{"formula": "MoTcBr7", "sg": "C2/m", "xc": "r²SCAN+rVV10", "formation energy per atom [eV atom⁻¹]": -0.65}
{"formula": "FeCuAsI", "sg": "C2/m", "xc": "r²SCAN+rVV10", "magnetic moment per atom [Bohr magnetons per atom]": 0.00}